Simulation summary

Q: What does r2SCAN+rVV10 give for Ge(OEt)4 adsorbed on bare Cu(111) (non-dissociative adsorption, θ = 0.67 nm⁻²) (remark: at best metastable, as a reacted form is lower in r2SCAN+rVV10)?
A: The shortest bond from adsorbate O to surface Cu is 2.25 Å, the largest change in C-O bond length on adsorption is 0.025 Å and the largest change in Ge-O bond length on adsorption is 0.022 Å.